DFT results

At the rev-vdW-DF2 level, NiAsSe3 in #12 shows an electronic density of states near the Fermi level (within about 0.4 eV) of 0.578 states/eV per atom.

According to r²SCAN, Ni on the Cu site in lautite (CuAsS) (1 in 8) has an electronic density of states near the Fermi level (within about 0.4 eV) of 0.167 states/eV per atom.

According to WC, BaSrZn2Ge2 in #187 has an electronic density of states near the Fermi level (within about 0.4 eV) of 0.397 states/eV per atom.

According to GGA-PBEsol, a neutral Hf vacancy in HfTaNbC3 in P3m1 (24-atom cell) has an electronic density of states near the Fermi level (within about 0.4 eV) of 0.279 states/eV per atom.